{"formula": "HgZnSeTe", "sg": "Pmm2", "xc": "r2SCAN+D3(BJ)", "remark": "doubtful: it includes the strain energy of another functional's geometry", "E_f [eV/atom]": -0.2}
{"formula": "Sr2Mn2O5", "sg": "P4/mmm", "case": "started as P4/mmm", "xc": "DFT (LDA)", "remark": "not the ground state; doubtful: it includes the strain energy of another functional's geometry", "E_f [eV/atom]": -2.7}
{"formula": "Ta2NbN3", "sg": "P-6m2", "xc": "DFT-PBE", "E_f [eV/atom]": -1.1}
{"formula": "germania (GeO2)", "sg": "P42/nmc", "expt.": "GeO2 (phase not stated): formation enthalpy -2.004 eV/atom (298 K)", "xc": "PBE+D3(BJ)", "E_f [eV/atom]": -1.5}
{"formula": "Ti2WN3", "sg": "P-3m1", "xc": "PET-OMat-S (machine-learned potential)", "E_f [eV/atom]": -1.2}
{"formula": "WGeSi", "sg": "Cm", "xc": "DFT-r2SCAN", "E_f [eV/atom]": -0.1}
{"formula": "TaPtS4", "sg": "P2/m", "xc": "r2SCAN+rVV10", "remark": "doubtful: it includes the strain energy of another functional's geometry", "E_f [eV/atom]": -0.8}
{"formula": "KLiNb2O6", "sg": "R3", "xc": "WC", "E_f [eV/atom]": -2.6}
{"formula": "TiNbCo4Al2", "sg": "Pmm2", "xc": "DFT-PBE", "remark": "doubtful: it includes the strain energy of another functional's geometry", "E_f [eV/atom]": -0.2}
{"formula": "AgFe2Al3O8", "sg": "R3m", "xc": "PBE+U", "E_f [eV/atom]": -2.4}
{"formula": "SbB5N6", "sg": "P3m1", "xc": "MACE-MPA-0 (machine-learned potential)", "E_f [eV/atom]": -0.6}
{"formula": "Nb4AlC3 MAX phase", "xc": "PET-OMat-S (machine-learned potential)", "E_f [eV/atom]": -0.6}